Relaxed structures from a DFT study of these cases:
- N on O's site with added F near the interface of amorphous Al2O3 on amorphous InGaZnO4
- N on O's site near the interface of amorphous Al2O3 on amorphous InGaZnO4

They can include metastable forms and reference structures, such as a clean host or a free molecule. Learned potentials proposed many of the starting structures, and made any amorphous part.

A periodic cell (Al52FGa20In20NO157Zn20, charge +3, net moment 1 μB), relaxed in r2SCAN:
271
Lattice="11 0 0 0 11 0 0 0 25.6374" pbc="T T T"
O 0.275 9.906 0.231
Ga 8.287 3.747 0.286
O 7.559 9.496 0.287
In 2.564 3.966 0.445
Zn 6.868 0.265 0.62
Zn 3.499 0.628 0.673
O 5.695 7.223 0.725
Ga 5.696 5.311 1.044
In 10.904 6.142 1.03
In 3.554 7.488 1.108
In 9.413 9.103 1.068
O 5.828 3.221 1.166
O 8.971 5.29 1.163
O 1.38 7.698 1.18
O 3.838 5.359 1.386
O 9.057 2.639 1.577
Zn 10.968 2.861 1.583
O 3.367 9.907 1.623
O 0.386 0.946 1.705
O 2.966 2.246 1.71
Zn 1.496 9.663 1.785
O 0.943 4.474 2.094
O 5.911 0.326 2.397
O 9.765 7.508 2.508
Ga 5.862 2.151 2.588
O 8.897 10.431 2.695
O 6.436 5.545 2.825
Zn 8.528 5.846 2.992
Ga 10.459 0.282 3.134
O 4.241 7.715 3.126
In 4.401 9.892 3.413
Ga 2.845 2.179 3.514
Zn 8.92 2.86 3.46
O 0.582 9.734 3.527
Ga 1.524 4.915 3.749
O 7.192 2.184 3.909
O 4.618 2.806 3.853
Zn 4.968 4.79 3.906
Ga 10.847 7.98 3.916
O 1.131 6.673 4.044
In 6.115 7.312 4.112
In 7.481 10.977 4.246
O 3.081 0.515 4.303
O 10.115 1.494 4.423
O 9.567 4.417 4.439
O 6.145 9.355 4.415
O 1.616 3.181 4.556
O 3.201 5.241 4.624
Zn 2.967 7.234 4.564
O 8.024 6.866 4.854
Zn 1.717 10.285 5.065
O 3.179 9.006 5.276
Ga 5.835 2.602 5.415
Zn 10.79 3.055 5.52
O 6.215 4.372 5.476
O 10.492 8.3 5.652
O 6.083 0.838 5.759
O 5.081 6.753 5.928
Zn 3.988 0.654 6.045
In 8.313 5.046 5.965
O 8.467 10.361 6.059
O 4.054 2.525 6.523
In 2.802 4.243 6.461
In 8.593 8.229 6.584
O 0.91 10.529 6.781
In 4.541 8.451 6.886
O 9.827 2.45 7.139
O 0.824 4.326 7.062
Ga 0.545 8.739 7.127
In 10.019 0.319 7.25
Zn 5.679 5.401 7.304
O 4.537 10.461 7.347
O 9.335 6.313 7.398
O 1.67 7.379 7.529
O 6.774 8.648 7.586
In 6.7 10.853 7.601
O 7.424 4.411 7.742
Zn 0.224 6.045 7.896
O 4.058 4.546 8.109
O 10.084 8.916 8.297
O 6.086 1.899 8.491
Ga 4.378 2.632 8.485
O 8.447 0.414 8.606
In 8.097 2.618 8.59
In 0.168 3.151 8.813
O 3.33 1.121 9.045
O 4.115 8.491 8.954
Zn 8.302 5.634 9.054
O 5.944 6.162 9.174
Ga 4.157 10.412 9.242
O 10.9 1.071 9.301
Zn 2.342 7.596 9.363
O 9.43 4.026 9.621
In 6.331 8.228 9.648
O 5.969 10.45 9.714
Zn 1.629 0.549 9.845
O 1.724 3.886 9.918
O 0.338 6.688 9.943
Ga 10.007 8.009 9.962
Ga 4.658 5.206 10.124
O 8.289 7.244 10.177
O 1.824 9.534 10.207
O 4.543 3.316 10.323
Zn 6.083 1.407 10.519
O 7.951 1.952 10.637
O 3.182 6.394 10.634
In 9.286 0.244 10.658
Ga 2.87 2.983 11.139
O 10.11 9.356 11.215
O 3.7 10.15 11.191
N 2.585 9.472 11.336
O 2.052 1.42 11.52
In 1.188 5.348 11.515
In 9.118 3.222 11.713
O 5.788 8.337 11.702
F 7.78 10.362 11.841
O 5.398 5.708 11.896
Ga 4.33 7.23 11.931
Zn 7.409 6.513 11.982
O 10.98 3.718 12.23
O 5.353 1.138 12.257
Zn 5.791 10.232 12.283
O 10.087 1.06 12.521
O 2.804 4.234 12.463
O 8.097 4.812 12.472
Ga 0.896 1.31 12.91
Ga 9.783 9.003 13.007
O 8.311 7.823 13.209
Ga 2.153 9.142 13.305
Zn 4.349 4.721 13.405
O 3.318 7.613 13.35
O 0.477 8.3 13.47
O 0.567 5.694 13.567
Ga 6.02 2.022 13.674
O 7.874 2.287 13.742
O 1.494 10.817 13.827
O 5.901 3.825 14.034
Al 0.068 4.072 14.059
Al 7.741 4.18 14.081
O 6.344 10.143 14.207
O 0.875 2.491 14.274
Ga 7.116 8.517 14.379
O 9.446 9.959 14.56
In 9.303 1.084 14.737
Al 0.552 7.004 14.683
O 9.426 3.964 14.839
O 7.413 5.682 15.06
O 3.06 9.297 15.064
O 4.106 5.761 15.205
Al 3.649 7.598 15.245
O 5.675 7.648 15.32
O 5.362 1.498 15.372
O 1.984 6.843 15.648
Al 1.927 10.532 15.571
O 3.079 3.451 15.74
O 10.15 7.303 15.727
Al 5.772 5.767 15.834
Al 6.178 10.985 15.751
Al 1.393 2.573 16.011
O 0.699 4.331 15.956
Al 2.46 5.109 16.005
Al 8.589 6.517 16.124
Al 9.815 9.076 16.114
O 7.851 0.334 16.244
O 8.021 8.341 16.18
O 2.253 1.069 16.256
O 0.459 9.773 16.306
O 10.488 1.929 16.402
Al 4.593 2.814 16.367
Al 9.75 3.597 16.643
O 5.689 4.194 16.778
O 5.492 9.812 16.86
Al 6.381 8.234 17.023
O 8.018 2.864 17.22
O 8.9 5.166 17.221
O 3.96 7.716 17.296
O 6.683 6.435 17.395
Al 7.225 4.375 17.645
O 2.702 10.246 17.681
Al 7.891 1.211 17.776
O 2.509 5.267 17.785
O 4.287 2.002 17.893
Al 4.129 9.371 17.869
O 1.518 2.629 18.007
Al 0.974 9.658 18.01
Al 2.634 1.125 18.1
Al 2.707 6.922 18.311
O 10.106 9.145 18.395
O 10.311 3.552 18.456
O 1.344 8.019 18.501
O 6.47 0.597 18.638
Al 10.877 1.838 18.645
Al 1.165 4.35 18.606
O 6.754 8.54 18.745
O 0.829 0.241 18.811
O 9.309 0.879 18.756
O 0.125 5.789 18.854
Al 9.459 5.087 19.175
Al 7.205 6.821 19.192
Al 10.691 7.484 19.214
O 8.947 6.884 19.285
Al 5.101 1.583 19.445
O 7.439 4.799 19.35
O 4.536 9.396 19.639
Al 9.459 10.336 19.603
Al 6.365 10.031 19.786
O 3.324 0.958 19.855
O 3.421 6.793 19.929
O 1.885 4.273 20.309
O 0.442 1.947 20.43
O 5.926 6.446 20.375
O 5.958 2.862 20.45
O 7.983 10.223 20.497
Al 0.96 0.222 20.689
Al 4.815 7.819 20.746
Al 6.13 4.676 20.797
O 2.083 9.802 20.846
O 5.55 0.414 20.869
O 9.748 4.764 20.907
O 0.103 7.532 20.948
Al 3.752 10.559 20.921
Al 2.928 5.52 21.045
O 10.444 10.354 21.029
Al 1.292 3.038 21.445
O 6.169 8.841 21.476
O 4.357 4.635 21.654
Al 1.662 8.201 21.747
Al 6.576 1.713 21.799
Al 0.023 5.838 21.769
O 3.59 8.217 22.037
O 1.782 6.3 22.138
Al 7.577 9.663 22.123
O 8.25 2.377 22.232
O 7.178 4.891 22.307
Al 8.869 4.222 22.361
O 0.968 0.488 22.516
O 2.668 2.49 22.5
O 0.381 3.982 22.594
O 3.852 10.963 22.745
Al 10.595 10.248 22.829
Al 4.122 3.405 22.906
O 6.98 0.145 23.016
O 9.043 9.108 22.976
O 5.591 2.434 23.124
O 9.767 5.976 23.067
Al 2.442 0.874 23.283
O 0.756 8.871 23.261
Al 6.582 5.788 23.717
O 5.021 6.461 23.718
Al 9.26 7.495 23.74
Al 4.133 7.926 23.663
Al 5.329 10.849 23.726
Al 8.669 1.717 23.841
O 9.978 0.538 24.178
O 9.296 3.56 24.209
O 7.578 7.192 24.23
Al 0.087 3.927 24.286
O 5.347 9.154 24.277
O 4.051 3.499 24.686
O 2.82 8.069 24.812
O 2.13 0.548 24.952
Al 5.7 2.657 25.004
Al 1.038 8.41 24.991
O 6.699 4.633 25.112
O 5.162 0.833 25.231
O 7.478 1.965 25.164
O 0.994 5.156 25.15
O 10.256 7.68 25.215
Al 6.538 8.24 25.227
O 0.584 2.587 25.324
Al 0.415 0.744 25.462

A periodic cell (Al52Ga20In20NO157Zn20, charge +5), relaxed in r2SCAN:
270
Lattice="11 0 0 0 11 0 0 0 25.6374" pbc="T T T"
Ga 8.291 3.727 0.292
O 7.566 9.472 0.296
O 0.279 9.89 0.276
In 2.585 3.949 0.423
Zn 6.896 0.251 0.574
Zn 3.516 0.581 0.633
O 5.679 7.22 0.725
Ga 5.724 5.322 1.031
In 10.891 6.114 1.003
In 3.55 7.443 1.105
In 9.411 9.075 1.089
O 5.877 3.221 1.169
O 8.973 5.266 1.176
O 1.38 7.648 1.271
O 3.864 5.317 1.412
O 9.086 2.604 1.585
Zn 10.988 2.855 1.574
O 3.361 9.871 1.6
O 3.019 2.213 1.663
O 0.432 0.947 1.762
Zn 1.499 9.624 1.812
O 0.961 4.476 2.065
O 5.939 0.288 2.372
Ga 5.892 2.109 2.551
O 9.78 7.48 2.567
O 8.916 10.458 2.654
O 6.464 5.572 2.824
Zn 8.514 5.855 3.005
O 4.22 7.665 3.134
Ga 10.468 0.269 3.15
Zn 8.9 2.871 3.44
In 4.395 9.833 3.371
Ga 2.896 2.091 3.453
O 0.554 9.688 3.553
Ga 1.619 4.856 3.68
O 4.654 2.746 3.832
Zn 5.019 4.71 3.777
O 7.213 2.145 3.893
Ga 10.88 7.94 3.956
In 7.436 10.901 4.144
In 6.051 7.269 4.245
O 3.133 0.453 4.291
O 9.537 4.424 4.389
O 1.026 6.486 4.358
O 6.121 9.314 4.36
O 1.688 3.119 4.474
O 3.281 5.199 4.517
Zn 2.951 7.175 4.516
O 10.185 1.413 4.561
O 7.975 6.815 4.928
Zn 1.702 10.309 5.054
O 3.044 8.944 5.241
Ga 5.869 2.556 5.391
Zn 10.854 3.199 5.398
O 6.213 4.343 5.483
O 6.174 0.797 5.764
O 10.606 8.16 5.766
O 8.519 10.238 5.874
Zn 4.11 0.54 6.013
In 8.276 4.927 5.986
O 4.943 6.805 6.039
In 2.943 4.119 6.315
O 4.151 2.419 6.495
Zn 0.325 6.251 6.605
In 8.635 8.152 6.569
In 9.941 0.619 6.7
O 0.81 10.624 6.712
O 0.936 4.369 6.818
O 9.689 2.767 6.982
In 3.957 8.284 7.045
Zn 5.665 5.471 7.327
O 9.469 6.197 7.279
Ga 0.518 8.908 7.29
O 4.633 10.27 7.273
O 1.7 7.485 7.48
In 6.779 10.725 7.526
O 7.007 8.622 7.726
O 7.372 4.518 7.856
O 4.055 4.49 8.036
O 8.578 0.506 8.31
O 6.121 1.864 8.536
Ga 4.46 2.665 8.484
O 10.113 8.888 8.463
In 8.089 2.649 8.58
In 0.172 3.447 8.652
O 3.425 1.13 8.965
O 0.038 1.323 9.027
Zn 8.564 5.606 9
O 5.695 6.376 9.11
O 3.589 8.682 9.055
Ga 4.185 10.441 9.125
Zn 2.136 7.345 9.431
O 9.444 3.969 9.684
In 6.484 8.216 9.702
O 5.976 10.379 9.68
Zn 1.706 0.974 9.767
O 1.651 4.028 9.975
Ga 4.686 5.261 10.147
Ga 9.986 7.976 10.085
In 9.599 0.26 10.24
O 8.321 7.085 10.222
O 4.527 3.401 10.335
O 0.451 6.925 10.375
Zn 6.179 1.273 10.487
O 8.057 1.743 10.566
O 1.541 9.959 10.558
O 3.239 6.382 10.689
Ga 2.859 3.188 11.177
O 9.652 9.404 11.228
O 3.547 10.199 11.231
N 2.404 9.752 11.427
O 2.188 1.553 11.553
In 1.064 5.365 11.683
O 5.747 8.459 11.684
In 9.195 2.991 11.758
O 5.516 5.76 11.918
Ga 4.383 7.24 11.93
Zn 7.559 6.372 12.048
O 10.228 0.981 12.138
O 5.459 1.074 12.238
O 0.058 3.582 12.362
Zn 5.561 10.195 12.441
O 8.249 4.674 12.497
O 2.781 4.348 12.582
Ga 0.899 1.364 12.844
Ga 9.77 9.07 13.055
O 8.289 7.869 13.186
O 3.362 7.698 13.322
Zn 4.434 4.721 13.412
Ga 2.116 9.118 13.407
O 0.437 8.304 13.474
O 0.234 5.695 13.616
Ga 6.125 1.957 13.676
O 7.994 2.171 13.713
O 1.543 10.856 13.792
O 5.985 3.763 13.972
Al 7.787 4.143 14.108
Al 10.979 4.017 14.167
O 6.413 10.161 14.209
O 0.506 2.238 14.414
Ga 7.112 8.487 14.409
O 9.467 10.024 14.606
Al 0.462 6.997 14.715
In 9.422 1.136 14.926
O 9.364 3.849 14.994
O 7.436 5.701 15.032
O 3.037 9.297 15.104
O 4.133 5.761 15.181
Al 3.649 7.598 15.256
O 5.663 7.656 15.322
O 5.412 1.488 15.364
O 1.98 6.809 15.534
Al 1.929 10.574 15.572
O 3.094 3.423 15.691
O 0.766 4.308 15.85
Al 5.792 5.78 15.829
O 10.123 7.335 15.817
Al 6.229 10.985 15.789
Al 2.483 5.091 15.96
Al 1.369 2.572 16.073
Al 8.552 6.532 16.194
O 7.992 8.37 16.189
Al 9.8 9.115 16.217
O 7.888 0.339 16.318
O 2.261 1.093 16.271
O 0.464 9.819 16.299
Al 4.6 2.796 16.357
O 10.484 1.939 16.648
O 5.694 4.197 16.744
Al 9.631 3.55 16.797
O 5.482 9.811 16.848
Al 6.363 8.242 17.043
O 7.96 2.852 17.339
O 8.858 5.155 17.263
O 3.937 7.722 17.285
O 6.694 6.442 17.383
Al 7.172 4.384 17.703
O 2.484 5.285 17.744
O 2.713 10.273 17.69
Al 7.865 1.191 17.872
O 4.301 2.011 17.894
Al 4.126 9.379 17.881
O 1.538 2.667 18.022
Al 0.993 9.688 18.002
Al 2.641 1.147 18.124
Al 2.692 6.925 18.319
O 10.077 9.173 18.337
O 10.307 3.584 18.527
O 1.334 8.041 18.479
Al 10.862 1.844 18.649
Al 1.172 4.37 18.637
O 6.431 0.56 18.659
O 0.827 0.255 18.813
O 9.286 0.891 18.839
O 0.125 5.813 18.843
O 6.723 8.534 18.759
Al 9.458 5.121 19.205
Al 7.194 6.832 19.231
Al 10.694 7.501 19.206
O 8.942 6.917 19.274
O 7.413 4.842 19.387
Al 5.093 1.588 19.465
Al 9.447 10.325 19.618
O 4.519 9.399 19.653
Al 6.344 10.02 19.825
O 3.329 0.977 19.864
O 3.4 6.798 19.934
O 1.885 4.289 20.324
O 0.447 1.952 20.43
O 5.905 6.461 20.403
O 5.966 2.868 20.45
O 7.975 10.19 20.507
Al 0.945 0.227 20.695
Al 6.116 4.686 20.825
Al 4.792 7.828 20.766
O 5.546 0.421 20.894
O 9.736 4.806 20.927
O 0.105 7.543 20.941
O 2.078 9.814 20.851
Al 3.742 10.573 20.931
O 10.445 10.332 21.03
Al 2.922 5.532 21.071
Al 1.289 3.042 21.452
O 6.146 8.854 21.495
O 4.352 4.638 21.666
Al 6.587 1.718 21.805
Al 0.017 5.856 21.791
Al 1.654 8.212 21.754
O 3.57 8.214 22.055
Al 7.574 9.655 22.141
O 8.262 2.377 22.239
O 1.769 6.309 22.158
O 7.179 4.892 22.32
Al 8.875 4.225 22.377
O 0.947 0.495 22.519
O 2.659 2.493 22.515
O 0.359 3.974 22.592
Al 10.588 10.246 22.835
O 3.839 10.965 22.751
Al 4.125 3.396 22.907
O 6.99 0.143 23.029
O 9.043 9.105 22.99
O 5.6 2.435 23.123
O 9.772 5.981 23.096
Al 2.425 0.87 23.285
O 0.75 8.876 23.274
Al 6.577 5.791 23.721
O 5.013 6.463 23.734
Al 4.113 7.923 23.68
Al 5.326 10.847 23.714
Al 8.682 1.708 23.843
Al 9.252 7.497 23.756
O 9.982 0.522 24.204
O 9.305 3.549 24.226
O 7.571 7.194 24.238
Al 0.095 3.904 24.287
O 5.327 9.157 24.29
O 4.072 3.498 24.686
O 2.792 8.04 24.837
O 2.12 0.513 24.949
Al 5.715 2.657 24.998
Al 1.027 8.414 24.996
O 6.709 4.634 25.111
O 1.008 5.136 25.142
O 5.177 0.831 25.223
O 7.493 1.961 25.169
O 10.261 7.676 25.235
Al 6.524 8.239 25.229
O 0.596 2.566 25.334
Al 0.419 0.723 25.481

A periodic cell (Al52Ga20In20NO157Zn20, charge -1), relaxed in r2SCAN:
270
Lattice="11 0 0 0 11 0 0 0 25.6374" pbc="T T T"
O 7.584 9.481 0.241
Ga 8.303 3.752 0.33
O 0.288 9.916 0.263
In 2.574 3.947 0.491
Zn 6.931 0.25 0.654
Zn 3.565 0.525 0.66
O 5.731 7.193 0.76
Ga 5.698 5.295 1.099
O 8.961 5.325 1.138
In 3.571 7.492 1.101
In 9.415 9.084 1.075
O 5.86 3.215 1.193
In 10.936 6.14 1.176
O 1.377 7.711 1.169
O 3.841 5.369 1.331
O 3.084 2.195 1.616
O 9.087 2.654 1.62
O 3.352 9.795 1.573
Zn 10.992 2.888 1.654
O 0.419 0.968 1.758
Zn 1.479 9.631 1.868
O 0.919 4.481 2.192
O 5.83 0.274 2.334
O 8.817 10.586 2.487
Ga 5.814 2.099 2.587
O 9.655 7.543 2.567
O 6.381 5.516 2.897
Zn 8.449 5.812 3.002
Ga 10.389 0.287 3.108
O 4.246 7.676 3.121
Ga 2.839 2.011 3.408
Zn 8.841 2.851 3.515
O 0.428 9.725 3.534
In 4.291 9.859 3.458
O 1.062 6.719 3.775
O 7.16 2.047 3.861
O 4.587 2.655 3.887
Zn 4.965 4.661 3.995
Ga 1.337 4.866 3.98
Ga 10.746 7.989 4.005
O 2.914 0.333 4.083
In 7.379 10.883 4.14
O 1.631 2.985 4.339
O 9.336 4.514 4.283
In 6.012 7.279 4.283
Zn 2.87 7.124 4.369
O 6.043 9.336 4.403
O 10.097 1.447 4.504
O 3.19 5.172 4.59
O 7.912 6.847 4.997
Zn 1.647 10.253 5.071
O 2.988 8.871 5.186
Ga 5.679 2.37 5.515
O 6.148 4.179 5.541
O 8.767 10.029 5.473
Zn 0.088 2.907 5.628
O 10.623 8.083 5.811
O 6.444 0.774 5.926
O 0.809 4.844 5.892
In 8.234 4.934 5.979
O 5.038 6.828 6.124
In 2.752 3.984 6.373
In 9.748 0.506 6.513
O 4.119 2.301 6.609
In 8.625 8.206 6.597
Zn 0.219 6.453 6.729
O 0.76 10.69 6.725
O 9.668 2.603 7.027
In 3.884 8.316 6.98
O 1.438 2.45 7.132
Zn 2.734 0.92 7.321
Zn 5.618 5.413 7.385
O 9.344 6.244 7.399
O 1.708 7.578 7.579
O 4.008 10.386 7.626
O 6.959 8.764 7.745
In 6.224 10.789 7.722
O 7.371 4.379 7.808
Ga 0.748 9.19 7.83
O 3.955 4.548 7.988
O 8.361 0.368 8.129
In 8.044 2.51 8.525
Ga 4.434 2.789 8.538
O 6.035 1.833 8.646
O 10.046 8.964 8.582
In 0.194 3.003 8.755
O 4.2 8.098 9.039
Zn 8.467 5.468 9.05
O 3.211 1.503 9.255
O 5.984 6.054 9.312
O 1.826 9.675 9.294
O 10.892 1.068 9.482
Zn 2.192 7.348 9.485
Ga 3.794 9.86 9.603
O 9.402 3.769 9.66
In 6.364 8.101 9.65
O 5.73 10.284 9.824
O 1.64 3.881 9.934
Zn 1.607 0.441 10.023
In 9.303 10.887 9.962
Ga 9.984 7.854 10.118
O 8.311 7.04 10.243
O 4.623 3.466 10.361
Ga 4.707 5.299 10.386
O 0.442 6.815 10.36
Zn 6.069 1.197 10.536
O 8.028 1.473 10.583
O 3.158 6.337 10.811
Ga 2.909 2.863 10.961
O 9.734 9.341 11.265
N 3.467 9.417 11.503
O 2.108 1.333 11.621
In 1.204 5.184 11.565
In 9.158 2.816 11.721
Ga 4.225 7.568 11.913
Zn 7.505 6.296 11.995
O 5.983 8.431 11.961
O 5.381 5.949 12.074
O 5.207 1.227 12.227
O 10.969 3.538 12.307
O 2.842 4.041 12.426
O 8.143 4.552 12.386
Zn 4.975 10.322 12.4
O 10.096 0.98 12.731
Ga 2.146 9.185 12.828
Ga 0.901 1.312 12.945
Ga 9.752 8.974 13.079
Zn 4.319 4.747 13.344
O 8.325 7.746 13.254
O 0.513 8.279 13.271
O 3.232 7.7 13.477
O 0.612 5.57 13.584
Ga 5.949 2.033 13.653
O 7.808 2.181 13.72
Ga 6.695 8.439 13.752
O 1.604 10.698 13.773
O 5.894 3.832 13.992
Al 7.766 4.061 14.038
O 6.29 10.216 14.023
Al 0.095 3.955 14.092
O 0.948 2.4 14.382
Al 0.656 6.997 14.526
O 9.554 9.952 14.606
In 9.366 1.101 14.768
O 9.446 3.779 14.84
O 7.478 5.588 15.006
O 4.114 5.706 15.193
Al 3.621 7.51 15.235
O 5.739 7.618 15.195
O 5.36 1.465 15.366
O 10.239 7.26 15.531
O 3.246 9.331 15.474
Al 1.878 10.461 15.492
O 1.977 6.791 15.629
Al 6.285 10.972 15.621
O 3.084 3.397 15.822
Al 5.815 5.72 15.761
O 0.694 4.26 16.015
Al 2.452 5.067 16.048
Al 8.674 6.513 15.989
Al 1.436 2.492 16.116
Al 9.871 8.979 16.073
O 7.901 0.368 16.201
O 2.246 0.925 16.335
O 8.213 8.25 16.34
Al 4.62 2.773 16.409
O 0.524 9.675 16.369
O 10.538 1.883 16.521
Al 9.818 3.592 16.675
O 5.738 4.145 16.737
O 5.642 9.794 16.743
Al 6.53 8.221 16.949
Al 3.989 9.38 17.091
O 8.073 2.875 17.231
O 8.966 5.189 17.155
O 4.021 7.63 17.224
O 6.666 6.391 17.343
Al 7.28 4.416 17.592
Al 7.933 1.215 17.759
O 2.53 5.273 17.818
O 4.302 1.97 17.933
O 2.829 10.2 17.998
O 1.566 2.602 18.056
Al 1.057 9.623 18.11
Al 2.666 1.053 18.208
Al 2.826 6.931 18.363
O 10.334 3.541 18.494
O 1.404 7.951 18.513
O 10.222 9.128 18.549
O 6.495 0.61 18.585
Al 10.885 1.81 18.652
Al 1.203 4.336 18.657
O 6.802 8.531 18.69
O 0.866 0.245 18.846
O 9.304 0.83 18.795
O 0.148 5.758 18.916
Al 9.474 5.075 19.215
Al 7.234 6.829 19.151
O 7.5 4.791 19.313
O 8.979 6.866 19.312
Al 10.738 7.462 19.26
Al 5.135 1.586 19.49
Al 6.354 10.065 19.629
Al 9.437 10.285 19.669
O 4.693 9.348 19.873
O 3.373 0.978 19.953
O 3.485 6.761 19.979
O 1.926 4.247 20.349
O 5.975 6.433 20.342
O 0.45 1.947 20.456
O 6.002 2.885 20.454
O 7.924 10.055 20.492
Al 0.947 0.217 20.736
Al 6.173 4.686 20.801
O 5.67 0.441 20.864
O 9.768 4.741 20.948
Al 4.901 7.824 20.854
O 2.062 9.784 20.867
Al 3.767 10.491 20.914
O 0.127 7.519 20.995
Al 2.96 5.511 21.085
O 10.399 10.411 21.101
Al 1.317 3.018 21.488
O 4.394 4.631 21.68
Al 6.613 1.708 21.823
Al 0.042 5.821 21.809
Al 1.684 8.187 21.802
O 6.216 8.577 21.876
O 3.567 8.178 22.086
O 1.792 6.265 22.17
Al 7.571 9.587 22.167
O 8.282 2.367 22.259
O 7.203 4.895 22.323
Al 8.889 4.22 22.41
O 1 0.484 22.544
O 2.705 2.476 22.523
O 0.412 3.966 22.642
O 3.901 10.937 22.737
Al 4.156 3.4 22.933
Al 10.601 10.246 22.89
O 7.012 0.114 23.037
O 9.073 9.089 23.018
O 5.636 2.451 23.133
O 9.782 5.965 23.096
Al 2.491 0.85 23.295
O 0.771 8.872 23.298
Al 6.591 5.776 23.747
Al 4.158 7.908 23.693
Al 5.367 10.799 23.746
O 5.022 6.427 23.765
Al 9.269 7.478 23.792
Al 8.698 1.715 23.877
O 10.006 0.539 24.206
O 9.316 3.553 24.23
Al 0.104 3.926 24.34
O 7.597 7.155 24.283
O 5.298 9.146 24.402
O 4.068 3.486 24.7
O 2.812 8.018 24.804
O 2.157 0.527 24.956
Al 5.724 2.658 25.027
Al 1.046 8.395 25.036
O 6.705 4.599 25.121
O 5.201 0.828 25.212
O 7.51 1.955 25.194
O 0.988 5.148 25.225
O 10.273 7.666 25.252
Al 6.545 8.215 25.258
O 0.597 2.576 25.361
Al 0.457 0.743 25.514
